low-density a-InGaZnO$_{4}$ (ρ = 5.53 g/cm³), O atom (bonded to 1 In, 1 Ga and 2 Zn; to 1 Ga and 2 Zn without the defect; 3.70 Å from the defect) at an O vacancy (charge +2; the missing O was bonded to 2 In and 2 Zn; nearest metals In at 2.0 Å, Zn at 2.5 Å, In at 2.6 Å, Zn at 3.1 Å and Zn at 3.3 Å) by r²SCAN (remark: not checked against measurements; a learned potential made the glass; includes a lasting rearrangement of the glass; without the cell's charged background, about 0.2 eV higher per unit of positive charge; with the core hole its sign may differ) → initial-state ΔBE(O 1s) vs. the O mean in the defect-free film 0.79 eV, initial-state chemical shift of the O 1s XPS binding energy from the same atom's defect-free value -0.06 eV